DFT (LDA) predicts that InGaAs2 (Cmmm) has a highest zone-centre vibration of the computed cell of 270.6 cm⁻¹.
DFT-HSE06 predicts that AlBN2 (Pmc21) (-3.6% biaxial strain in the (100) plane) has a calculated smallest direct gap of 5.826 eV.
DFT-PBEsol gives Ag3TiF7 (R3m) a bulk modulus of 73 GPa.
DFT-r2SCAN predicts that Ba3Sr3As2PBr3 (Cm) (ε_biax = +3.6% in the (010) plane, all other strains zero) has an energy relative to the unstrained cell of 17.61 meV/atom and a mean in-plane stress, positive in tension of 2.019 GPa.
DFT-r2SCAN gives Ba2BiSbO5 (P21) an electron effective mass of 0.61 electron masses.
DFT-PBEsol gives Zn2AlBiO6 (R3) (-2% (11-20) biaxial strain) a lowest optical phonon at the zone centre (negative if imaginary) of 124.5 cm⁻¹.
DFT-r2SCAN predicts that LiCd2AlSe4 (I-4) (external pressure of 8 GPa) has a lattice constant a of 5.662 Å, a lattice constant c of 11.25 Å, a density of 5.293 g/cm³, a mean distance to the nearest neighbour of 2.391 Å, a shortest distance from Se to its first shell of neighbours of 2.330 Å and a longest distance from Se to its first shell of neighbours of 2.573 Å.
DFT-r2SCAN predicts that LiAuSn (P63/mmc) has a calculated band gap of 0.00 eV.
DFT (LDA) gives spinel MgTi2O4 (+2% axial strain along [001] at fixed cross-section) a calculated band gap of 0.00 eV.
DFT-PBEsol gives AuCu4 (I4/m) a density of states within about 0.2 eV of the Fermi level of 0.297 states/eV per atom, a shear modulus (Hill average) of 48.46 GPa, a Young's modulus (Hill average) of 132.8 GPa, an elastic constant C11 of 224.4 GPa, an elastic constant C12 of 131.6 GPa and an elastic constant C13 of 154.1 GPa.
DFT-HSE06 predicts that Pt2CuLi (Pmmm) (constrained to the Pt2CuZn lattice) has a calculated band gap of 0.00 eV.
PET-OMAD-S (machine-learned potential) predicts that Ti3MoSi2 (Cmmm) has a lowest optical phonon at the zone centre (negative if imaginary) of 174.8 cm⁻¹.